Calculated properties

r2SCAN+rVV10 run on self-standing CeO2(111) film of 5 cationic layers derived from the bulk Fm-3m fluorite structure, under +2% biaxial strain, clean surfaces (remark: not checked against measurements) finished: in-plane σ_bulk parallel to the 7.83 Å cell edge at the same strain (σ > 0 in tension) = 4.42 GPa, bulk in-plane stress normal to the 7.83 Å cell axis at the film's strain (negative if compressive) = 4.42 GPa, σ12 magnitude for bulk material strained to match the film (axis 1 along the 7.83 Å cell edge, axis 2 in-plane) = 0.01 GPa, surface stress component parallel to the 7.83 Å lattice vector (positive = tensile) = 3.72 N/m, surface stress component perpendicular to the 7.83 Å axis (positive in tension) = 3.73 N/m, unsigned shear surface stress along the cell's 7.83 Å side = 0.00 N/m